First-principles data

Within DFT-r2SCAN, monoclinic HfVW2O10 (No. 8) is found to have a formation energy of -2.63 eV atom⁻¹.